Simulation summary

MnCr3V6 (P2_1/m, No. 11) by r2SCAN → volume 13 Å3/atom
RuSc15Ge32 (Cm, No. 8) by r2SCAN → net spin moment 0.0 μB/atom
GaZnMn6N2 (P4/mmm, No. 123) by r2SCAN → largest local moment 3.16 μ_B, spontaneous magnetization 0.00 T, abs(P(EF)) 16 %, FM stabilisation energy against the most favourable competing order -71 meV per magnetic atom
AlFe8TaZr2 (R3m, No. 160), (10-11) face by r2SCAN → NH3 adsorption energy ΔE_ads in the molecular state from r2SCAN -1.01 eV